Simulation summary

| Formula | Space group | Case | Theory | Remark | Result |
|---|---|---|---|---|---|
| Ag3TaTe2Se2 | Cmm2 | electrons | r2SCAN+SOC | - | Seebeck coefficient at 300 K (doping 1e+18 per cm³) -583 μV/K; Seebeck coefficient at 300 K (doping 1e+19 per cm³) -388 μV/K; Seebeck coefficient at 300 K (doping 1e+20 per cm³) -212 μV/K; Seebeck coefficient at 300 K (doping 1e+21 per cm³) -67 μV/K |
| AgCaSb | Pnma | holes | r2SCAN+SOC | The undoped crystal's own electrons and holes change the coefficient by 10 μV/K or more up to 10¹⁸ per cm³ at 300 K, up to 10¹⁹ at 600 K and up to 10¹⁹ at 900 K, and the second set's often at heavier doping and lower temperature too. Those values hang on the gap, and on giving electrons and holes the same relaxation time. r2SCAN usually makes a gap too narrow. HSE06 gives these bands a gap of 0.33 eV | Seebeck coefficient at 600 K (doping 1e+18 per cm³) 46 μV/K; Seebeck coefficient at 600 K (doping 1e+19 per cm³) 114 μV/K; Seebeck coefficient at 600 K (doping 1e+20 per cm³) 73 μV/K |
| LiMo2O8Tl3 | P6_3mc | - | r²SCAN | without LO-TO splitting | top optical phonon 979 cm-1 |
| HfSe2 | R-3m | - | HSE06+SOC | - | undoped conductivity over relaxation time (a, 600 K) 0.0034 ×10¹⁸ per Ω m s; undoped conductivity over relaxation time (a, 900 K) 0.092 ×10¹⁸ per Ω m s; undoped conductivity over relaxation time (c, 600 K) 0.00077 ×10¹⁸ per Ω m s; undoped conductivity over relaxation time (c, 900 K) 0.024 ×10¹⁸ per Ω m s |
| Zn2Sn2AsP3 | C2 | holes | HSE06+SOC | - | Seebeck coefficient at 900 K (doping 1e+18 per cm³) 651 μV/K; Seebeck coefficient at 900 K (doping 1e+19 per cm³) 454 μV/K; Seebeck coefficient at 900 K (doping 1e+20 per cm³) 264 μV/K; Seebeck coefficient at 900 K (doping 1e+21 per cm³) 107 μV/K |
| BaO4Sr | C2/m | electrons | HSE06+SOC | - | highest power factor over relaxation time (300 K) 22 ×10¹⁰ W/(m K² s); highest power factor over relaxation time (600 K) 59 ×10¹⁰ W/(m K² s); highest power factor over relaxation time (900 K) 99 ×10¹⁰ W/(m K² s) |
| AsPSr2Zn | Cmc2_1 | temp. 300 K | r2SCAN+rVV10 | - | frequency below which heat is carried in 100 nm grains (50%) 55 cm-1; frequency below which heat is carried in 100 nm grains (90%) 146 cm-1 |
| B2Ba2CaO6 | C2/m | temp. 300 K | r²SCAN | - | cubic forces at classical thermal displacements percent of harmonic 14; four phonon percent of heat carrying phonons scattering 13; tunnelling percent of conductivity 10 |